DFT results

According to HSE, MoCu$_{3}$Se$_{4}$ (P$\bar{4}$3m, No. 215) has a D(E) averaged from about 0.4 eV below to about 0.4 eV above E$_{F}$ of 0.562 states/eV per atom.